Simulation summary

compound & case & functional & remark & result \\
\hline
bare (0001) face of ruthenium & reaction Ru(tmm)(CO)3 → Ru(tmm)(CO)2* + CO* (Ru(tmm)(CO)3 = tricarbonyl(trimethylenemethane)ruthenium) at a full inhibitor layer of isopropanol (bound by iPrOH → C3H7O* + ½ H2; 3.8 per nm²), less one molecule per cell,, 1.57 nm² cell, gas at 10 Pa & transition-state theory on optB88-vdW//r2SCAN+rVV10 & not checked against measurements; an unconfirmed saddle; the inhibitors move aside, over an unknown barrier; the product can fall back, so it assumes a further step that takes 1 s; with estimated vibrations & log10 of the net rate per site in s⁻¹, ignoring competing reactions (150 °C) 0.8; log10 of the net rate per site in s⁻¹, ignoring competing reactions (250 °C) 0.7; log10 of the net rate per site in s⁻¹, ignoring competing reactions (350 °C) 0.5 \\
a-Al$_2$O$_3$ with a surface OH coverage of 7.2 per nm² & reaction O-[C2H6ClSi]* + MoO2Cl2 → O-MoOCl2(O[C2H6ClSi])* at a full inhibitor layer of dichlorodimethylsilane (bound by SiMe2Cl2 + H* → SiC2H6Cl* + HCl; 3.6 per nm²), less one molecule per cell,, 1.11 nm² cell, gas at 10 Pa & transition-state theory on rev-vdW-DF2//r2SCAN+rVV10 & not checked against measurements; one patch of a glass that a learned potential made; the product can fall back, so it assumes a further step that takes 1 s; the slab has a lower form; with estimated vibrations & log10 of the net rate per site in s⁻¹, ignoring competing reactions (250 °C) -6.3; log10 of the net rate per site in s⁻¹, ignoring competing reactions (400 °C) -8.0; log10 of the net rate per site in s⁻¹, ignoring competing reactions (550 °C) -9.1 \\